1. IrPt$_2$S$_6$ (C2/m), V$_{Pt}$[0] defect, supercell of 27 atoms: HSE06+D3(BJ) density of states within about 0.4 eV of the Fermi level 0.259 states/eV per atom
2. HfIr$_3$B$_4$ (P6$_3$/m), B$_{Ir}$[0] defect, supercell of 32 atoms: DFT-r2SCAN density of states within about 0.4 eV of the Fermi level 0.218 states/eV per atom